| compound | system | method | remark | result |
|---|---|---|---|---|
| vapor-phase ligand metathesis of PtCl2(CO)2 with BH3 giving PtHCl(CO)2 and BH2Cl | - | PW6B95-D3(BJ)//ωB97X-D3(BJ) | not checked against measurements | enthalpy of reaction at 298 K -76.8 kJ mol⁻¹ |
| the gas-phase protolysis Ir(MeCp)(cod) + CH3OH → Ir(CH3O)(cod) + MeCpH | MeCpH: 1-methylcyclopentadiene, cod: 1,5-cyclooctadiene | PBE0-D3(BJ)//ωB97X-D3(BJ) | the same calculation in ωB97M-V missed its lab check on transition metals' reaction enthalpies | enthalpy of reaction at 298 K 187.5 kJ mol⁻¹ |
| gas-phase reaction SiH3OC(CF3)(CHC(CF3)(O)) → SiHOC(CF3)(CHC(CF3)(O)) + H2 | - | rev-vdW-DF2//PBE0-D3(BJ) | not checked against measurements; a ground state's spin is unsure | reaction enthalpy at 298 K 91.2 kJ mol⁻¹ |
| gas-phase reaction Al(CH3CH(CH3)O)(CH3)2 + SiH(OSiH3)3 → Al(Si(OSiH3)3)(CH3)2 + CH3CH(CH3)OH | second reactant: a molecular model of a hydride; surface modeled: silica | ωB97M-V//ωB97X-D3(BJ) | not checked against measurements; the new group bends back onto the metal, which a surface may not allow | enthalpy of reaction at 298 K 160.4 kJ mol⁻¹; Gibbs free energy of reaction at 100 °C and 1 bar 162.2 kJ mol⁻¹; Gibbs free energy of reaction at 200 °C and 1 bar 161.9 kJ mol⁻¹; Gibbs free energy of reaction at 300 °C and 1 bar 161.4 kJ mol⁻¹; Gibbs free energy of reaction at 400 °C and 1 bar 160.8 kJ mol⁻¹ |
| the gas-phase abstraction RhCl(PF3)2 + CH3 → Rh(PF3)2 + CH3Cl | - | CCSD(T)//ωB97X-D3(BJ) | the same calculation in ωB97M-V missed its lab check on transition metals' reaction enthalpies | enthalpy of reaction at 298 K 21.5 kJ mol⁻¹ |
| gas-phase reaction AlH2(MeCp) → AlH(MeCp) + H | - | optB88-vdW//PBE0-D3(BJ) | not checked against measurements | reaction enthalpy at 298 K 326.8 kJ mol⁻¹ |
| gas-phase reaction MoCl5 + Si(OCH3)(OSiH3)3 → Mo(CH3O)Cl4 + SiCl(OSiH3)3 | second reactant: a molecular model of a methoxy group; surface modeled: silica | PW6B95-D3(BJ)//ωB97X-D3(BJ) | not checked against measurements | enthalpy of reaction at 298 K -21.1 kJ mol⁻¹ |
| the gas-phase reaction Sn(OEt)2 → Sn(OH)(OEt) + C2H4 | - | ωB97M(2)//PBE0-D3(BJ) | not checked against measurements | reaction enthalpy at 298 K 55.5 kJ mol⁻¹ |
| the gas-phase reaction Ir(acac)(CO)2 → Ir(acac)(CO) + CO | acac: acetylacetonate | RPBE//PBE0-D3(BJ) | not checked against measurements | reaction enthalpy at 298 K 268.1 kJ mol⁻¹ |
| gas-phase reaction InCl3 + HF → InFCl2 + HCl | - | PBE0-D3(BJ) | not checked against measurements | reaction enthalpy at 298 K 58.8 kJ mol⁻¹; entropy change of the reaction at 298 K and 1 bar 13 J/(mol K) |
| protolytic elimination of HCl from RhCl(PF3)2 + CH3OH to form Rh(CH3O)(PF3)2 in the gas phase | - | r²SCAN-D4//ωB97X-D3(BJ) | the same calculation in ωB97M-V missed its lab check on transition metals' reaction enthalpies | enthalpy of reaction at 298 K 51.9 kJ mol⁻¹ |
| gas-phase reaction Ti(NEtMe)4 + H2O → Ti(NEtMe)3(OH) + HNEtMe | - | ωB97M(2)//PBE0-D3(BJ) | not checked against measurements | reaction enthalpy at 298 K -50.8 kJ mol⁻¹ |
| gas-phase reaction MoH2Cp2 + SiCl(OSiH3)3 → MoH2CpCl + Si(OSiH3)3(cyclo[CHCHCHCHCH]) | second reactant: a molecular model of a chloride; surface modeled: silica | ωB97M-V//ωB97X-D3(BJ) | not checked against measurements | enthalpy of reaction at 298 K 194.9 kJ mol⁻¹; Gibbs free energy of reaction at 100 °C and 1 bar 191.6 kJ mol⁻¹; Gibbs free energy of reaction at 200 °C and 1 bar 190.3 kJ mol⁻¹; Gibbs free energy of reaction at 300 °C and 1 bar 188.7 kJ mol⁻¹; Gibbs free energy of reaction at 400 °C and 1 bar 187.1 kJ mol⁻¹ |
| gas-phase oxidative addition Ru(dmbd)(CO)2 + H2 → RuH2(dmbd)(CO)2 | dmbd: 2,3-dimethylbutadiene | PW6B95-D3(BJ)//ωB97X-D3(BJ) | the same calculation in ωB97M-V missed its lab check on transition metals' reaction enthalpies; a species has a lower, rearranged form; the path may end in a higher isomer of the product | enthalpy of reaction at 298 K -37.7 kJ mol⁻¹ |
| gas-phase reaction Ta(OEt)5 + H2S → Ta(OEt)4(SH) + EtOH | - | PBE0-D3(BJ) | not checked against measurements | reaction enthalpy at 298 K 12.6 kJ mol⁻¹; entropy change of the reaction at 298 K and 1 bar 18 J/(mol K) |
| gas-phase reaction Hf(CH3O)3Cp + Si(O)(OSiH3)2 → Hf(OSi(OCH3)(OSiH3)2)(CH3O)2Cp | second reactant: a molecular model of a silanone, which is an Si=O; surface modeled: silica | PW6B95-D3(BJ)//ωB97X-D3(BJ) | not checked against measurements | enthalpy of reaction at 298 K -340.1 kJ mol⁻¹ |